## YTh2B6C3 [P6/mmm], (11-21) surface
r2SCAN meta-GGA results
surface energy: 1.79 J/m²

## Al2CS [R-3m]
r2SCAN meta-GGA results
density: 2.56 g/cm³
energy above competing phases: -31 meV/atom
cohesive energy: 5.16 eV/atom

## La16Al13 [P-62m]
r2SCAN meta-GGA results
remark: the magnetic order is undecided
largest atomic moment: 0.12 μB
magnetisation: 0.01 T
size of the spin polarisation at Fermi level: 4 %
lead of parallel spins over the best other order: 2 meV per magnetic atom

## Sr2AlO3F [P4/nmm], gap: HSE06, wavelength: 589, thickness: 500
r²SCAN with independent particles and HSE06's gap, where absorption reaches 1 per μm results
remark: by direct transitions alone, 0.92 eV above the indirect gap
photon energy at which absorption reaches 1 per μm: 5.99 eV

## Fe7Co2 [P-3m1]
r2SCAN meta-GGA results
magnetisation μ0M in r2SCAN: 2.50 T
self-consistent anisotropy field in r2SCAN: 0.2 T
self-consistent bound on the energy product in r2SCAN: 403 kJ/m³
self-consistent magnetic hardness κ in r2SCAN: 0.21

## ErCoIn5 [P4/mmm]
anisotropic Eliashberg theory in r²SCAN results
superconducting temperature by anisotropic Eliashberg theory in r2SCAN: 0.0 K

## KMgBO3 [P213]
r2SCAN meta-GGA results
bulk modulus: 62 GPa

## CdGeO3 ilmenite [R-3]
AFQMC on cohesion (with the RPA's size correction) results
cohesive energy by AFQMC: 4.353 eV per atom
share of the cohesive energy that comes from correlation: 46 %

## CaCd2Al [Cmcm]
r2SCAN meta-GGA results
density: 5.22 g/cm³
energy above competing phases: 12 meV/atom
cohesive energy: 2.24 eV/atom
states at Fermi level: 0.29 per eV per atom

## Na3FeO3 [P21/c]
r²SCAN+U results
formation energy: -1.70 eV per atom

## CaNi2SiAs [I4mm], (102) surface, no spin
r2SCAN meta-GGA results
surface energy: 1.15 J/m²

## MnGaGe [P4/nmm]
r2SCAN meta-GGA results
largest atomic moment: 3.42 μB
magnetisation: 0.00 T
size of the spin polarisation at Fermi level: 0.00 %
lead of parallel spins over the best other order: -17.8 meV per magnetic atom
observed: ordered moment 1.66 μB (Cu2Sb type, for Mn, M(I) site), saturation magnetisation 0.417 T (293 K)

## Sr3MgTa2O9(01-12) [P-3m1]
r2SCAN meta-GGA results
ionization potential: 5.85 eV

## ZnBe2Te3 [Cc]
r²SCAN+rVV10 results
density: 5.34 g/cm³
energy above competing phases: 9 meV/atom
cohesive energy: 3.30 eV/atom

## CuTi5S10 [P-1]
r2SCAN meta-GGA results
mean voltage with Li down to 0.05 V: 1.13 V
capacity for Li down to 0.05 V: 860 mAh/g
change of volume with Li down to 0.05 V: 88 %

## RbK2Ag3P2 [R-3m]
HSE06 hybrid DFT results
calculated band gap: 1.70 eV